DFT results

crystal; symmetry; system; functional; work function [eV]
CaPtSiGe2; I4mm, No. 107; (100) facet, 8.7 Å thick film; r²SCAN; 4.28
FeNi5; Cmmm, No. 65; (010) facet, 15.6 Å thick film; HSE; 4.12
MgPt8; I4/mmm; (110) surface, 11.7 Å film; rev-vdW-DF2; 5.77
Hf4VGa3; I4/mcm; (101) surface, 11.6 Å film; r²SCAN; 3.77
La5CS4; I4/m; (110) surface, 6.4 Å film; optB88-vdW; 2.74
Sc2HfCu; P4/mmm, No. 123; (110) facet, 8.9 Å thick film; r²SCAN; 3.22
MgPdF4; -; (010)-oriented film, approximately 13 Å in thickness, {110}-oriented in the parent tetragonal frame, hydrogen in place of the outermost fluorine; GGA-PBEsol; 5.90
Ti2InN MAX phase; -; (10-10) facet, 13.2 Å thick film; HISS; 3.66